Simulation summary

compound; symmetry; system; method; result
Ba2SrTi3O9; Amm2; -0.75% uniaxial strain along [100]; r²SCAN; "energy relative to the unstrained cell 0.556 meV/atom; uniaxial stress, positive in tension -1.793 GPa"
trigonal S1 Zn1; P3m1, No. 156; -3.6% biaxial strain in the (0001) plane, other dimensions held; PBE; "energy relative to the unstrained cell 30.98 meV/atom; mean in-plane stress, positive in tension -7.099 GPa"
rhombohedral Cd4 Se4 Te1 Zn1; R3m, No. 160; +2% uniaxial strain along [0001], other dimensions held; PBE; "energy relative to the unstrained cell 2.351 meV/atom; uniaxial stress, positive in tension 1.455 GPa"
CoNi3Si8; Pmmm; +2.25% shear strain between [001] and [100]; LDA; "energy relative to the unstrained cell 0.537 meV/atom; shear stress 0.696 GPa"
orthorhombic Cd1 Mg2 Te5 Zn2; Imm2, No. 44; -0.75% biaxial strain in the (010) plane; PET-MAD-S 1.6+D3(BJ) (machine-learned potential); "energy relative to the unstrained cell 0.886 meV/atom; mean in-plane stress, positive in tension -0.592 GPa"
Al1 As1; -; +2.25% biaxial strain in the (001) plane, other dimensions held; PBEsol+D3; "energy relative to the unstrained cell 11.38 meV/atom; mean in-plane stress, positive in tension 3.431 GPa"
trigonal B1 In1 P2; P3m1, No. 156; +1% uniaxial strain along [0001]; MACE-MPA-0 (machine-learned potential); "energy relative to the unstrained cell 0.569 meV/atom; uniaxial stress, positive in tension 0.966 GPa"
CsPbBr2I; P4/mmm; +0.8% uniaxial strain along [110]; PBEsol; "energy relative to the unstrained cell 0.135 meV/atom; uniaxial stress, positive in tension 0.138 GPa"
trigonal Mo1 S1 Te3 W1; P3m1, No. 156; -2.4% biaxial strain in the (0001) plane; rev-vdW-DF2; "energy relative to the unstrained cell 16.22 meV/atom; mean in-plane stress, positive in tension -4.735 GPa"
tetragonal Cu2S; -; +1% uniaxial strain along [110]; PBEsol; "energy relative to the unstrained cell 0.362 meV/atom; uniaxial stress, positive in tension 0.833 GPa"
monoclinic Mo1 Si6 W2; C2/m, No. 12; -0.5% biaxial strain in the (001) plane; PBEsol; "energy relative to the unstrained cell 1.209 meV/atom; mean in-plane stress, positive in tension -2.795 GPa"
MnP-type PtSi; -; -1% biaxial strain in the (001) plane; PET-OMAD-S (machine-learned potential); "energy relative to the unstrained cell 2.655 meV/atom; mean in-plane stress, positive in tension -2.883 GPa"
monoclinic O4 Si1 Ti1; P2, No. 3; +3% biaxial strain in the (010) plane; PBE; "energy relative to the unstrained cell 8.821 meV/atom; mean in-plane stress, positive in tension 3.388 GPa"
orthorhombic Mo1 N2 W1; Imm2, No. 44; +1.2% biaxial strain in the (001) plane; PET-OMat-S (machine-learned potential); "energy relative to the unstrained cell 5.864 meV/atom; mean in-plane stress, positive in tension 7.544 GPa"
Ag3Cu2NiSn2; Amm2; -2.25% biaxial strain in the (010) plane; PET-OMat-S (machine-learned potential); "energy relative to the unstrained cell 6.082 meV/atom; mean in-plane stress, positive in tension -2.496 GPa"
Mg6ZnO7; R-3m; -2.25% biaxial strain in the (10-10) plane; PET-MAD-S 1.6 (machine-learned potential); "energy relative to the unstrained cell 11.85 meV/atom; mean in-plane stress, positive in tension -9.418 GPa"
Se4 Sn1 Ta1; -; freestanding sheet, -1.5% uniaxial strain along a shortest lattice vector; CHGNet 0.3.0 (machine-learned potential); "energy relative to the unstrained cell 0.565 meV/atom; uniaxial stress, positive in tension -0.300 N/m"
plattnerite (PbO2); -; +1.6% uniaxial strain along [110], other dimensions held; PBE; "energy relative to the unstrained cell 2.412 meV/atom; uniaxial stress, positive in tension 3.461 GPa"
cubic B6 Ba1; Pm-3m, No. 221; -3.6% biaxial strain in the (110) plane; PBE; "energy relative to the unstrained cell 34.62 meV/atom; mean in-plane stress, positive in tension -14.76 GPa"
2H-SiC; P63mc, No. 186; -1% biaxial strain in the (0001) plane; PBE; "energy relative to the unstrained cell 4.095 meV/atom; mean in-plane stress, positive in tension -6.107 GPa"
orthorhombic Ge2 N4 Sn1; Imma, No. 74; +1.5% biaxial strain in the (001) plane, other dimensions held; PET-MAD-S 1.6 (machine-learned potential); "energy relative to the unstrained cell 7.132 meV/atom; mean in-plane stress, positive in tension 6.677 GPa"
monoclinic Fe3 Ni2 Pd1; C2/m, No. 12; -1% biaxial strain in the (001) plane; PET-OMat-S (machine-learned potential); "energy relative to the unstrained cell 2.143 meV/atom; mean in-plane stress, positive in tension -2.834 GPa"
orthorhombic Co3 Ni1 Si8; Cmmm, No. 65; +2% uniaxial strain along [010], other dimensions held; MACE-MPA-0 (machine-learned potential); "energy relative to the unstrained cell 3.771 meV/atom; uniaxial stress, positive in tension 4.504 GPa"
S2 W1; -; freestanding sheet, +1% uniaxial strain along a shortest lattice vector; GFN1-xTB (tight binding); "energy relative to the unstrained cell 1.009 meV/atom; uniaxial stress, positive in tension 1.074 N/m"
tetragonal Al2 N1 P1; P-4m2, No. 115; +0.8% biaxial strain in the (110) plane; PBE; "energy relative to the unstrained cell 1.148 meV/atom; mean in-plane stress, positive in tension 1.489 GPa"
Tl2O; -; sheet, +3% biaxial strain in its plane; r²SCAN; "energy relative to the unstrained cell 8.108 meV/atom; mean in-plane stress, positive in tension 1.264 N/m"
monoclinic Mg2 O3 Zn1; C2/m, No. 12; -0.75% biaxial strain in the (001) plane; MACE-MPA-0 (machine-learned potential); "energy relative to the unstrained cell 1.159 meV/atom; mean in-plane stress, positive in tension -2.541 GPa"
hexagonal Ni3 Sb1; P63/mmc, No. 194; +1.5% biaxial strain in the (0001) plane, other dimensions held; PET-OMAD-S (machine-learned potential); "energy relative to the unstrained cell 6.570 meV/atom; mean in-plane stress, positive in tension 5.394 GPa"
KLaTi2O6; I-42m; +2% uniaxial strain along [001]; PBEsol+U; "energy relative to the unstrained cell 3.680 meV/atom; uniaxial stress, positive in tension 4.830 GPa"
trigonal Al6 As3 P1 Sb2; P3m1, No. 156; +1.6% biaxial strain in the (10-10) plane, other dimensions held; PBE; "energy relative to the unstrained cell 5.745 meV/atom; mean in-plane stress, positive in tension 2.248 GPa"
tetragonal Nb1 O6 Ru1 Sr2; P4/mmm, No. 123; +0.8% biaxial strain in the (110) plane; SevenNet-0 (machine-learned potential); "energy relative to the unstrained cell 1.250 meV/atom; mean in-plane stress, positive in tension 1.868 GPa"
monoclinic Mg7 O8 Zn1; P2/m, No. 10; +3.6% shear strain between [100] and [010]; PBEsol; "energy relative to the unstrained cell 4.646 meV/atom; shear stress 4.407 GPa"